First-principles data

r2SCAN run on FeCoPt3 [P21/m] finished: theoretical SOC-corrected band gap = 0.00 eV
r2SCAN+rVV10 run on Y3Te2Se [No. 139] finished: theoretical SOC-corrected band gap = 0.00 eV
HSE06 run on LiPb2PtO6 [No. 14] finished: theoretical SOC-corrected band gap = 0.00 eV
r2SCAN run on Ca2Pt4Ga3Bi [No. 115] finished: theoretical SOC-corrected band gap = 0.00 eV
r2SCAN run on Y3RhIr2 [No. 65] finished: theoretical SOC-corrected band gap = 0.00 eV
r2SCAN run on BaSnGe [No. 194] finished: theoretical SOC-corrected band gap = 0.00 eV
r2SCAN run on Hf2Zn [No. 139] finished: theoretical SOC-corrected band gap = 0.00 eV
r2SCAN run on SrAg2Au10 [No. 69] finished: theoretical SOC-corrected band gap = 0.00 eV
r2SCAN run on Ca2Sc3Pt4 [P21/c] finished: theoretical SOC-corrected band gap = 0.00 eV
HSE06 run on Pt5GaSb [P4/mmm] finished: theoretical SOC-corrected band gap = 0.00 eV
r2SCAN run on MgIn2Sn [No. 65] finished: theoretical SOC-corrected band gap = 0.00 eV
r2SCAN run on Pt5Sb [No. 65] finished: theoretical SOC-corrected band gap = 0.00 eV
HSE06 run on LaAsTe [No. 129] finished: theoretical SOC-corrected band gap = 0.00 eV
r2SCAN run on Hf4CN [No. 74] finished: theoretical SOC-corrected band gap = 0.00 eV
r2SCAN run on YHfPt4Ga2 [No. 187] finished: theoretical SOC-corrected band gap = 0.00 eV
r2SCAN run on Pr2Zn5Pb [No. 63] (remark: 4f levels left out) finished: theoretical SOC-corrected band gap = 0.00 eV